Computed values

At the PET-OMat-S (machine-learned potential) level, CoPtSi₄ (P4/mmm) (remark: doubtful: the cell and its end members may not have kept one structure) shows an excess enthalpy over a mechanical mixture of Fm3̄m CoSi₂ and Fm3̄m PtSi₂ of -27.88 meV per atom.